Simulation summary

According to r2SCAN, a (311) slab of ScMg₂Pt intermetallic [Fm3̄m, no. 225] has an E_surf of 0.73 J m⁻². At the r2SCAN+rVV10 level, a (100) slab of Cs2 Se5 Si2 [C2/c, no. 15] shows an ionization potential of 5.15 eV. At the r2SCAN+rVV10 level, zirconium tin oxide (ZrSnO₃) [R3̄, no. 148] shows a D_calc of 4.96 g cm⁻³, a decomposition energy (negative if stable) of 161 meV per atom and a cohesive energy (E_coh) of 6.27 eV per atom. At the r2SCAN level, Ba3 Na1 O6 Sb1 [R3̄c, no. 167] shows a volume per atom of 16.6 Å^3/atom.